Calculated properties

RPBE//rev-vdW-DF2 predicts that the reaction cyclo[C(CH3)N(CH3)SiN(CH3)]* → SiN(C(CH3)(NCH3))(CH3)* on Ru(10-11) (remark: not checked against measurements) has a reaction energy at infinite separation of the adsorbed species of -0.66 eV.

r²SCAN+rVV10 gives the reaction [C5H7O2]* + Mo(NtBu)2(NMe2)2 → NMe2* + [C5H7O2]Mo(NtBu)2(NMe2)* (Mo(NtBu)2(NMe2)2 = bis(tert-butylimido)bis(dimethylamido)molybdenum) at a full inhibitor layer of acetylacetone (enol) (bound by Hacac → C5H7O2* + ½ H2; 3.3 per nm²), less one molecule per cell, on bare Mo(110) (1.54 nm² cell) (remark: not checked against measurements) a ΔE, separated reactants → adsorbed products of -0.01 eV.